Calculated properties

## tetragonal chromium diantimonide (I4/mcm, No. 140)
OFR2 results
density of states within about 0.4 eV of the Fermi level: 0.616 states/eV per atom
spin polarisation near the Fermi level: 23.68 %
largest spin moment on one atom: 2.414 μB
experiment: CrSb2 (phase not stated): ordered moment 1.94 μB (for Cr, 4 K, neutron diffraction)

## Ba3Mg3Pd3Zn2Cd (Cm)
HSE12s results
density of states within about 0.4 eV of the Fermi level: 0.494 states/eV per atom
energy of mixing from BaMgPdZn and BaMgPdCd in the R3m structure: 1.358 meV/atom

## orthorhombic Cd₃CoFe₂Rh₃Sc₃ (Imm2, No. 44)
LDA results
density of states within about 0.4 eV of the Fermi level: 1.025 states/eV per atom
spin polarisation near the Fermi level: -58.63 %
largest spin moment on one atom: 2.151 μB

## rhombohedral Nb₄Ru (R3̄m, No. 166)
HISS results
density of states within about 0.4 eV of the Fermi level: 0.512 states/eV per atom
shear modulus (Hill average): 74.18 GPa
Young's modulus (Hill average): 200.4 GPa
elastic constant C11: 329.2 GPa
elastic constant C12: 160.0 GPa
elastic constant C13: 197.4 GPa

## orthorhombic Cu₃La₂Pt (Pmm2, No. 25)
PBEsol results
density of states within about 0.4 eV of the Fermi level: 0.626 states/eV per atom

## monoclinic ordered Hf₂AlSi₀.₅Ge₁.₅ (Cm, No. 8)
vdW-DF-cx results
density of states within about 0.4 eV of the Fermi level: 0.393 states/eV per atom

## orthorhombic MoS₈TiV₂ (Pmm2, No. 25)
rVV10 results
density of states within about 0.4 eV of the Fermi level: 0.516 states/eV per atom
spin polarisation near the Fermi level: 18.00 %
shear modulus (Hill average): 25.38 GPa
Young's modulus (Hill average): 65.55 GPa
largest spin moment on one atom: 0.779 μB
Poisson's ratio (Hill average): 0.292

## cubic germanium disulfide (Pa3̄, No. 205)
optB88-vdW results
density of states within about 0.4 eV of the Fermi level: 0.389 states/eV per atom

## trigonal In₃N₂P (P3m1, No. 156)
mBEEF results
density of states within about 0.4 eV of the Fermi level: 0.063 states/eV per atom

## tetragonal ordered Sr₀.₅Ca₀.₅La₂CSn (I4/mmm, No. 139)
HSE06 results
density of states within about 0.4 eV of the Fermi level: 0.179 states/eV per atom
shear modulus (Hill average): 46.56 GPa
Young's modulus (Hill average): 110.5 GPa
highest zone-centre vibration of the computed cell: 432.2 cm⁻¹
Poisson's ratio (Hill average): 0.187
longitudinal speed of sound in a polycrystal: 4.659 km/s

## YSc2Rh3Ni3In3 (Imm2)
HSE06 results
density of states within about 0.4 eV of the Fermi level: 0.433 states/eV per atom
energy of mixing from ScRhNiIn and YRhNiIn in the F-43m structure: 3.327 meV/atom

## orthorhombic Ir₃Mg (Imm2, No. 44)
mBEEF results
density of states within about 0.4 eV of the Fermi level: 0.504 states/eV per atom

## monoclinic N₃O₂SSc₆ (C2/m, No. 12)
SCAN results
density of states within about 0.4 eV of the Fermi level: 0.281 states/eV per atom

## TaNi2Al3 (P4/mmm)
LDA results
density of states within about 0.4 eV of the Fermi level: 0.410 states/eV per atom

## orthorhombic CrIr₂Ru₄Ti (Cmmm, No. 65)
HSE06 results
density of states within about 0.4 eV of the Fermi level: 0.711 states/eV per atom
highest zone-centre vibration of the computed cell: 250.7 cm⁻¹

## Zr2WN3 (C2/m)
r2SCAN+rVV10 results
density of states within about 0.4 eV of the Fermi level: 0.359 states/eV per atom